DFT results

Task: estimate the transition-state theory on optB88-vdW//r2SCAN+rVV10 result for the reaction O-H* + InCp → O-In* + CpH (InCp = (cyclopentadienyl)indium) at a full inhibitor layer of (dimethylamino)trimethylsilane (bound by SiMe3(NMe2) + H* → SiC3H9* + C2H7N; 2.8 per nm²) on amorphous SiO2 surface bearing 4.1 OH groups per nm² (1.45 nm² supercell, gas pressure 10 Pa) (remark: not checked against measurements; one patch of a glass that a learned potential made; the slab has a lower form; with estimated vibrations).
Answer: Arrhenius activation energy for reaction from the adsorbed state (250 °C) 1.40 eV, lg(k/s⁻¹) for the reaction starting from the adsorbed state, 250 °C -0.4, base-10 logarithm of the reverse rate coefficient in s⁻¹ at 250 °C 1.2 and log10 of the reactive uptake coefficient at 250 °C -12.0

Task: estimate the PBE0-D3(BJ)//ωB97X-D3(BJ) result for gaseous AgCp (name: (cyclopentadienyl)silver) (remark: not checked against measurements).
Answer: vertical ionization energy 7.41 eV, adiabatic ionization energy (AIE) 7.13 eV, vertical electron affinity (VEA) 1.14 eV, EA_adiab 1.27 eV and vertical detachment energy (VDE) of the anion 1.49 eV

Q: What does r2SCAN+rVV10 give for the P42/nmc tetragonal modification of Hf0.75Zr0.25O2 (0 GPa, Hf24Zr8O64 quasirandom supercell, single configuration)?
A: The density is 9.462 g/cc and the effective polar phonon frequency is 162 cm-1.

Q: What does a collision-limit estimate on ωB97M-V//PBE0-D3(BJ) give for the gas-phase reaction ZrBr4 → ZrBr3 + Br (remark: not checked against measurements)?
A: The upper limit of log10 k∞ (k∞ in s⁻¹) at 200 °C is -25.7, the upper limit of log10 k∞ (k∞ in s⁻¹) at 300 °C is -18.2 and the upper limit of log10 k∞ (k∞ in s⁻¹) at 400 °C is -12.9.

Task: estimate the RPBE//rev-vdW-DF2 result for the decomposition of surface-bound CH3NH to surface-bound CH3N and hydrogen adatom on Mo(321) (remark: not checked against measurements).
Answer: ΔrE for separately adsorbed species -0.37 eV

Q: What does transition-state theory on ωB97M-V//r2SCAN+rVV10 give for the reaction C3H9OSi* + H2 → C3H10OSi + H* at a full inhibitor layer of chlorotrimethylsilane (bound by SiMe3Cl + H* → SiC3H9* + HCl; 2.7 per nm²) on amorphous Al2O3 surface bearing 7.2 OH groups per nm² (1.11 nm² supercell, gas pressure 10 Pa) (remark: r2SCAN+rVV10 missed its lab check on layers' densities and losses; one patch of a glass that a learned potential made; other bonds change too; the slab has a lower form)?
A: The base-10 logarithm of the reverse rate coefficient in s⁻¹ at 250 °C is 6.4, the activation energy from the local Arrhenius slope for gaseous product desorption at 250 °C is 1.25 eV and the log10 of the rate coefficient for desorption of the gaseous product in s⁻¹ at 250 °C is 6.4.

Task: estimate the rev-vdW-DF2 result for the reaction Cu(hfac)2* → Cu(hfac)* + hfac* on Al-terminated θ-CuAl2(001) precovered with 2.7 C2H5 per nm² (1.83 nm² cell, hfac: hexafluoroacetylacetonate) (remark: the surface itself rearranges; DFT didn't follow the whole path).
Answer: length of the breaking Cu-O bond in the transition state 2.65 Å, transition-state imaginary-mode wavenumber with immobile slab atoms, sign dropped 48 cm-1, transition-state net Bader charge of the adsorbate -5.36 e and ΔZPE‡ (forward) -0.02 eV

Q: What does DFT (r2SCAN) give for a Ga atom (bonded to 4 O; 3.79 Å from the defect) at interstitial H (charge +1; as a hydroxyl; nearest metals Ga at 2.4 Å, In at 2.6 Å, In at 2.6 Å, In at 2.9 Å and In at 3.2 Å) in a-InGaO (In:Ga = 1:1) (remark: such values missed their lab check; a learned potential made the glass)?
A: The ⁷¹Ga NMR quadrupolar coupling parameter C_Q is -25.1 MHz and the electric field gradient asymmetry parameter is 0.61.

Task: estimate the ωB97X-D3(BJ) result for the reactant complex of the gas-phase addition MoOF4 + NH3 → Mo(NH2)(OH)F4 (singlet).
Answer: entropy minus the summed entropies of the isolated reactants, all at 1 bar and 298 K -133.4 J/(mol K) and Hirshfeld group charge Q of the atoms originating from the first reactant -0.28 e

Task: estimate the PBEsol ΔSCF on r2SCAN+rVV10 geometries result for a C atom (in C2H6N; bonded to 3 H and N; one of 2 alike) of the adsorbed product of the step SiMe3(NMe2) → SiMe3* + NMe2* on bare rutile TiO2(110) (coverage 0.87 per nm²) (remark: not checked against measurements; the product may have lower forms).
Answer: C 1s core-level shift (CLS) from the C site with 3 H and one N as nearest neighbors in an isolated DMATMS molecule -0.13 eV

Q: What does DD-PBE0 give for substitutional N at the O site in amorphous InGaZnO4 (oxygen position formerly bound to zinc (1.91 Å) and indium (2.09, 2.18, 2.27 Å), electron chemical potential at the CBM, atomic references ½N2 and ½O2) (remark: a learned potential made the glass; not checked against measurements, and a related check on crystals missed; one site in one model)?
A: The defect formation energy E^f[X^q] for q = +1 is 7.07 eV and the defect formation energy E^f[X^q] for q = -1 is 3.26 eV.

Q: What does transition-state theory on rev-vdW-DF2//r2SCAN+rVV10 give for the reaction N-H* + N-Hf(NMe2)3* → (N)2Hf(NMe2)2* + HNMe2 (later ligand exchange; following N-H* + Hf(NMe2)4 → N-Hf(NMe2)3* + HNMe2; the grafted Hf is bonded to one NH and one NH2 of the surface) on β-Si3N4(0001) substrate with reactive-site densities of 6.0 NH2/nm² and 6.0 NH/nm² (1.50 nm² supercell) (remark: r2SCAN+rVV10 missed its lab check on barriers; the products lie above the transition state)?
A: The log₁₀ of the first-order rate constant for barrier crossing at 100 °C, in s⁻¹ is 5.2, the log₁₀ of the first-order rate constant for barrier crossing at 200 °C, in s⁻¹ is 6.8, the log₁₀ of the first-order rate constant for barrier crossing at 300 °C, in s⁻¹ is 7.8 and the log₁₀ of the first-order rate constant for barrier crossing at 400 °C, in s⁻¹ is 8.5.

Task: estimate the scalar-relativistic Hartree-Fock result for an isolated pair of neutral Cr and Lu atoms (lowest electronic state found, relative to the separate atoms) (remark: not checked against measurements).
Answer: interaction energy at a separation of 0.3 Å 9453.6 eV, interaction energy at a separation of 0.35 Å 6281.0 eV, interaction energy at a separation of 0.4 Å 4256.5 eV, interaction energy at a separation of 0.45 Å 2947.1 eV, interaction energy at a separation of 0.5 Å 2095.2 eV and interaction energy at a separation of 0.6 Å 1130.3 eV

Q: What does r2SCAN+rVV10 give for an MFM capacitor at V = 0 (film: Pca21 Hf0.5Zr0.5O2 (001), both electrodes: Mo (110)) (4 cation planes thick, ordered alloy, bcc Mo strained to fit the film, abrupt single-domain model, polarization counted from cubic fluorite, at the interface that the polarization points away from) (remark: not checked against measurements)?
A: The density of atomic contacts across the interface between film-side O and electrode-side Mo is 18.9 per nm², the minimum d(O–Mo) across the interface (film O, electrode Mo) is 2.06 Å, the average O(film)–Mo(electrode) contact distance is 2.19 Å, the density of atomic contacts across the interface between film-side Zr and electrode-side Mo is 13.9 per nm², the minimum d(Zr–Mo) across the interface (film Zr, electrode Mo) is 2.92 Å and the average Zr(film)–Mo(electrode) contact distance is 3.41 Å.

Task: estimate the rev-vdW-DF2 result for SiClN(C(CH3)(NCH3))(CH3)* → Me-amd* + SiCl* on the Co/Si-terminated CoSi(100) surface (Me-amd: N,N'-dimethylacetamidinate) (remark: this method missed its lab check).
Answer: barrier height from the adsorbed reactant to the transition state 0.02 eV

Task: estimate the harmonic transition-state theory on r2SCAN+rVV10//rev-vdW-DF2 result for the reaction NiH(tmeda)Cl* + H* → Ni(tmeda)Cl* + H2* on Al/Ni-terminated NiAl(110) (tmeda: tetramethylethylenediamine) (remark: the same calculation in rev-vdW-DF2 missed its lab check on barriers; only an estimate, as no saddle converged; further bonds break past the saddle).
Answer: log10 of the forward rate constant in s⁻¹ at 200 °C, per site at unit coverages 2.3, log10 of the forward rate constant in s⁻¹ at 300 °C, per site at unit coverages 4.4, log10 of the forward rate constant in s⁻¹ at 400 °C, per site at unit coverages 5.9 and log₁₀(k_−1/s⁻¹), reverse step, per site with θ = 1 for each reacting adsorbate, T = 300 °C 9.9